Compound & Space group & Method & Result \\
\hline
PbMnWO$_{6}$ & P312 & LAK & calculated band gap 1.31 eV \\
CdHgSSe & Ima2 & PET-OMat-S (machine-learned potential) & volume 28.4 Å³/atom \\